DFT results

crystal & case & method & remark & result \\
\hline
O-for-Se substitution in a freestanding monolayer of InSe & - & r2SCAN+rVV10 & not checked against measurements & formation energy of the neutral defect relative to gas-phase O₂ and solid Se -1.07 eV \\
pristine Ru(0001) & C atom (bonded to 3 H and S) of intact adsorbed MeSO3H, surface coverage 0.99 nm⁻² & r2SCAN on r2SCAN+rVV10 geometries & at best metastable, as a reacted form is lower & C Bader charge (ground state) -0.21 e \\
a-Al₂O₃ slab with 7.2 surface OH per nm² & reaction O-H* + Mo(NtBu)2(NMe2)2 → O-Mo(NtBu)2(NMe2)* + HNMe2 (Mo(NtBu)2(NMe2)2 = bis(tert-butylimido)bis(dimethylamido)molybdenum) at a full inhibitor layer of butylphosphonic acid (bound by BuPO3H2 + OH* → PC4H10O3* + H2O; 5.4 per nm²), less one molecule per cell,, slab cell with a surface area of 1.11 nm² & rev-vdW-DF2//r2SCAN+rVV10 & not checked against measurements; from a constrained structure, not a true saddle; one patch of a glass that a learned potential made; the reference layer relaxed to a lower form; the slab has a lower form & apparent activation energy relative to the separated reactants 8.25 eV; shift of the transition-state energy by the inhibitor, inhibited less uninhibited surface, each at its best site 9.14 eV \\
HexSH adsorbed on Mo(110), with half a layer of O in threefold hollows (2×1) & coverage 0.89 per nm², reacted: split into C6H13S (on Mo) and H (on Mo), 1 S-H bond opened & rev-vdW-DF2 & not checked against measurements; other products may be lower & reactive adsorption energy E_ads vs. gas-phase adsorbate (more negative = stronger binding) -2.51 eV \\